Q: What does transition-state theory on r²SCAN+rVV10 give for the reaction Mo(CO)6 → Mo(CO)5* + CO* at a full inhibitor layer of bis(dimethylamino)dimethylsilane (bound by SiMe2(NMe2)2 → SiC4H12N* + C2H6N*; 1.1 per nm²) on clean TiN(100) surface (surface cell area 1.78 nm², p = 10 Pa) (remark: not checked against measurements; no saddle was found; the products lie above the transition state; with estimated vibrations)?
A: The log10 of the forward rate per site in s⁻¹, ignoring the reverse reaction (250 °C) is 0.9.

Q: What does rev-vdW-DF2//r²SCAN+rVV10 give for the reaction O-[C3H9Si]* + Cu(hfac)2 → O-Cu(hfac)* + [C3H9Si]hfac (Cu(hfac)2 = bis(hexafluoroacetylacetonato)copper) at a full inhibitor layer of (dimethylamino)trimethylsilane (bound by SiMe3(NMe2) + H* → SiC3H9* + C2H7N; 0.7 per nm²) on methylated amorphous SiO2 with 2.8 × 10¹⁴ Si-CH3/cm² and 1.4 × 10¹⁴ OH/cm² (SiOCH model) (1.45 nm² of surface per supercell) (remark: not checked against measurements; an unconfirmed saddle; crowded by its periodic images; one patch of a glass that a learned potential made; the slab may have a lower form)?
A: The activation barrier (from the adsorbed state) is 1.97 eV.

Task: estimate the ωB97M-V//r²SCAN+rVV10 result for octylphosphonic acid adsorbed on amorphous HfO2 surface bearing 6.7 OH groups per nm² (2.39 nm² of surface per supercell) (remark: not checked against measurements; one patch of a glass that a learned potential made).
Answer: molecular adsorption energy (negative if bound) -2.33 eV

Task: estimate the rev-vdW-DF2//r²SCAN+rVV10 result for the reaction MoCl5 → MoCl4* + Cl* at a full inhibitor layer of acetone (bound by acetone → C3H5O* + ½ H2; 4.7 per nm²) on W(110) (clean surface) (1.48 nm² of surface per supercell) (remark: not checked against measurements; a product has no bond to the surface, and might desorb; the inhibitors move aside, over an unknown barrier).
Answer: reaction energy (from the separated reactants to the adsorbed products) -1.18 eV